formula	symmetry	case	method	remark	result
Cs2ZnF4	I4/mmm, tetragonal	-	DFT-LDA	doubtful: it includes the strain energy of another functional's geometry	formation energy from the elements -2.79 eV atom⁻¹
ordered Mg0.25Cd0.25Hg0.5S	P3m1, trigonal	-	r2SCAN-L	-	orientationally averaged effective hole mass (harmonic average) 0.271 m_0
Pb2Mg2S3Se	Pmm2	-	HISS+SOC	-	V/N 29.3 Å³/atom
ordered Rb0.5Cs0.5ISe3	Pm, monoclinic	-	r²SCAN	-	formation energy from the elements -0.54 eV atom⁻¹
Be2PN3	Cmc21	at 2.5 GPa	AM05	-	V/N 7.7 Å³/atom
LaAuAsH	P3m1, trigonal	-	PET-MAD-S 1.6 (machine-learned potential)	-	V/N 18.7 Å³/atom
FePt4	C2/m	-	GGA-PBEsol	-	a-axis lattice constant 4.726 Å; b-axis length 2.736 Å; unit-cell parameter c 11.29 Å; density 19.21 g/cm3; mean distance to the closest neighbouring atom 2.653 Å; average bond length from Fe to its 12 closest atoms 2.667 Å
K3ZnF6	P-1, triclinic	(001) biaxial strain, ε = +3%	HSE	-	elastic strain energy 1.625 meV atom⁻¹; mean biaxial stress (tension positive) 0.365 GPa
GaAl2N3	Immm, orthorhombic	P = 6 GPa	GGA-PBEsol	-	softest optical mode frequency at q = 0 (negative if unstable) 203.1 cm⁻¹
NbIn2	P4/mmm	-	PET-MAD-S 1.6 (machine-learned potential)	-	elastic stiffness constant C44 46.67 GPa; Poisson's ratio (Voigt–Reuss–Hill average) 0.325; polycrystalline longitudinal sound velocity 4.221 km s⁻¹; transverse wave speed cT in a polycrystalline solid 2.149 km s⁻¹; elastic-constant Debye temperature TD 256.6 K
ordered Mg0.5Cd0.5Te	P-4m2, tetragonal	(001) biaxial strain, ε = -1.5%	r²SCAN	without LO-TO splitting	highest optical phonon frequency at Γ 264 cm⁻¹
GeSi2	I4_1/amd, tetragonal	uniaxial [100] strain of +2%	PET-OMat-S (machine-learned potential)	-	mean κ_lat (T = 300 K) 58.53 W/mK; κph(300 K) perpendicular to the c axis 68.48 W/mK; κph ∥ c at 300 K 38.62 W/mK; mean κ_lat of the monoisotopic crystal at T = 300 K 67.66 W/mK
RbAcSeTe	R3m, rhombohedral	lattice parameters set to KAcSeTe values	r²SCAN	-	softest optical mode frequency at q = 0 (negative if unstable) 71.07 cm⁻¹; orientationally averaged electronic relative permittivity εr,∞ 4.936; directionally averaged long-wavelength refractive index 2.222; birefringence (ne − no) -0.255
MgIrSb	F-43m, cubic	-	GGA-PBEsol	-	formation energy from the elements -0.35 eV atom⁻¹
V4CrFe	P4/mmm, tetragonal	+2% (001) biaxial strain, out-of-plane dimension fixed	PET-OMAD-S (machine-learned potential)	without LO-TO splitting	highest optical phonon frequency at Γ 307 cm⁻¹
RuCu5	R32, rhombohedral	-	r²SCAN	-	room-temperature resistivity 22.0 uOhm cm
MgSc2Hf	P4/mmm	-	HSE	-	formation energy from the elements -0.04 eV atom⁻¹
Hf2GaSb3	P-4m2	at 6 GPa	vdW-DF3-opt2	-	V/N 20.9 Å³/atom
Au4InSn3	Pmm2	on the lattice of Au4AgSn3	GGA-PBEsol	-	softest optical mode frequency at q = 0 (negative if unstable) 30.70 cm⁻¹
ordered CdS0.75Te0.25	Cm, monoclinic	uniaxial [100] strain of -1%	DFT-LDA	-	V/N 26.4 Å³/atom
Co4Ni	Immm	+2.4% biaxial strain in the (100) plane, other dimensions held	GGA-PBEsol	-	calculated Eg 0.00 eV
MoNi	Pmma, orthorhombic	-	HSE	-	softest optical mode frequency at q = 0 (negative if unstable) 52.27 cm⁻¹
AuAg2	C2/m, monoclinic	-	EAM (force field)	-	V/N 17.0 Å³/atom
ScRhCuSi2	I-4m2, tetragonal	-	PET-OMat-S (machine-learned potential)	-	Hill shear modulus 50.20 GPa; Hill Young's modulus EH 134.2 GPa; elastic stiffness constant C11 165.6 GPa; elastic stiffness constant C12 103.9 GPa; elastic stiffness constant C13 123.4 GPa; elastic stiffness constant C33 235.9 GPa
layered perovskite K2SrTa2O7	-	P = 9 GPa	HSE	-	calculated minimum direct band gap 3.973 eV
Mg2GeSn	I4/mmm	-	HSE	without LO-TO splitting	highest optical phonon frequency at Γ 219 cm⁻¹
Ga3NAs2	P3m1	at 3 GPa	DFT-LDA	-	V/N 17.7 Å³/atom
NaLi2TlI4	Cmmm, orthorhombic	-	DFT-LDA	doubtful: the cell and its end members may not have kept one structure	energy relative to the composition-weighted average of Na3TlI4 and Li3TlI4 in their Cmmm forms 32.42 meV atom⁻¹
SrAs2Se4	P1, triclinic	-	PET-OMAD-S (machine-learned potential)	-	V/N 28.1 Å³/atom
ScAuF4	P4/mmm	-	GGA-PBEsol	without LO-TO splitting	highest optical phonon frequency at Γ 449 cm⁻¹
B2CS	I-42d, tetragonal	-	r²SCAN	without LO-TO splitting	highest optical phonon frequency at Γ 1012 cm⁻¹
PdAg2Sn4	R-3m, rhombohedral	lattice parameters set to PdCu2Sn4 values	SevenNet-0 (machine-learned potential)	without LO-TO splitting	highest optical phonon frequency at Γ 208 cm⁻¹